DFT results

a-InGaO (In:Ga = 1:1), Ga atom (neighbours O at 1.85, 1.86 and 1.86 Å; nearest metal Ga at 3.05 Å; 1.95 Å from the defect) with the most spin in its sphere at an O vacancy holding one H (charge 0; as H on metal; the missing O was bonded to 2 In and 1 Ga; nearest metals Ga at 2.0 Å, In at 2.0 Å, In at 2.1 Å, In at 3.7 Å and Ga at 3.7 Å) by HSE06 on r2SCAN geometries (remark: not checked against measurements; a learned potential made the glass; it may ionize in a larger cell; this method's Ga and In couplings were 30 to 70% too small in two measured radicals; the isotropic part lacks core polarization; this form is never the stable one in HSE06) → ⁶⁹Ga Fermi-contact hyperfine constant 2992 MHz, ⁶⁹Ga hyperfine tensor eigenvalue closest to zero 2923 MHz, intermediate-magnitude principal value of the ⁶⁹Ga hyperfine tensor 2924 MHz, ⁶⁹Ga hyperfine tensor eigenvalue of greatest magnitude 3130 MHz
amorphous form of Ga₂O₃, Ga atom (neighbours O at 1.82, 1.84, 1.87 and 1.87 Å; nearest metal Ga at 3.09 Å; 4.13 Å from the defect) at an O vacancy holding one H (charge 0; as H on metal; the missing O was bonded to 3 Ga; nearest metals Ga at 1.7 Å, Ga at 2.5 Å, Ga at 2.7 Å, Ga at 3.2 Å and Ga at 3.7 Å) by LAK on r2SCAN geometries (remark: not checked against measurements; a learned potential made the glass; the isotropic part lacks core polarization; this form is never the stable one in HSE06) → ⁶⁹Ga Fermi-contact hyperfine constant 70.5 MHz, ⁶⁹Ga hyperfine tensor eigenvalue closest to zero 67.8 MHz, intermediate-magnitude principal value of the ⁶⁹Ga hyperfine tensor 68.2 MHz, ⁶⁹Ga hyperfine tensor eigenvalue of greatest magnitude 75.7 MHz
amorphous In-Ga-Zn oxide (In:Ga:Zn = 1:3:6), Ga atom (neighbours O at 1.86, 1.90, 1.91 and 2.17 Å; nearest metal Zn at 2.82 Å; 1.83 Å from the defect) at an O vacancy with one H 2.4 Å away (charge 0; as H on metal; the missing O was bonded to 1 Ga and 2 Zn; the metals nearest to the vacant site are Zn at 1.6 Å, Ga at 1.8 Å, Ga at 2.7 Å, Zn at 2.9 Å and Zn at 3.4 Å) by LAK on r2SCAN geometries (remark: not checked against measurements; a learned potential made the glass; the isotropic part lacks core polarization; this form is never the stable one in HSE06) → ⁶⁹Ga Fermi-contact hyperfine constant 1032 MHz, ⁶⁹Ga hyperfine tensor eigenvalue closest to zero 990 MHz, intermediate-magnitude principal value of the ⁶⁹Ga hyperfine tensor 991 MHz, ⁶⁹Ga hyperfine tensor eigenvalue of greatest magnitude 1115 MHz
a-GaZnO (Ga:Zn = 5:1), Ga atom (neighbours O at 1.80, 1.82 and 1.86 Å; nearest metal Ga at 2.59 Å; 2.47 Å from the defect) at an O vacancy holding one H (charge 0; as H on metal; the missing O was bonded to 3 Ga; nearest metals Ga at 1.8 Å, Ga at 1.9 Å, Ga at 2.5 Å, Ga at 3.0 Å and Zn at 3.0 Å) by DFT (r2SCAN) (remark: not checked against measurements; a learned potential made the glass; this method's Ga and In couplings were 30 to 70% too small in two measured radicals; the isotropic part lacks core polarization; this form is never the stable one in HSE06) → ⁶⁹Ga Fermi-contact hyperfine constant 402 MHz, ⁶⁹Ga hyperfine tensor eigenvalue closest to zero 352 MHz, intermediate-magnitude principal value of the ⁶⁹Ga hyperfine tensor 358 MHz, ⁶⁹Ga hyperfine tensor eigenvalue of greatest magnitude 496 MHz
amorphous InGaZnO4, Ga atom (neighbours O at 1.79, 1.84 and 1.85 Å; nearest metal Zn at 2.97 Å; 2.17 Å from the defect) at an O vacancy holding one H (charge 0; as H on metal; the missing O was bonded to 2 Ga and 2 Zn; nearest metals Zn at 1.7 Å, Zn at 2.0 Å, Ga at 2.2 Å, Ga at 2.4 Å and Zn at 3.4 Å) by LAK on r2SCAN geometries (remark: not checked against measurements; a learned potential made the glass; the isotropic part lacks core polarization; this form is never the stable one in HSE06) → ⁶⁹Ga Fermi-contact hyperfine constant 647 MHz, ⁶⁹Ga hyperfine tensor eigenvalue closest to zero 587 MHz, intermediate-magnitude principal value of the ⁶⁹Ga hyperfine tensor 594 MHz, ⁶⁹Ga hyperfine tensor eigenvalue of greatest magnitude 759 MHz